## W at the fcc Cu Σ27 (115) symmetric tilt boundary about [1-10], solute in place of Cu, solute density per area 3.01 nm⁻²
DFT-r2SCAN results
remark: may depend on the cell's size
closest W-W approach: 2.53 Å
d_min(W-Cu): 2.65 Å
net atomic charge of the W solute from Bader analysis: 0.41 e
expansion normal to the boundary relative to the clean boundary: 0.09 Å